Calculated properties

Calculations on anti-CdI2-type tantalum hemicarbide with HSE06 yield a lowest q = 0 optical phonon frequency ν_opt (minus sign if imaginary) of 133.8 cm⁻¹.
Calculations on ZnSnBi2 (I-42d) (+1.5% uniaxial strain along [001], other dimensions held) with PET-OMat-S (machine-learned potential) yield a lowest q = 0 optical phonon frequency ν_opt (minus sign if imaginary) of 32.92 cm⁻¹.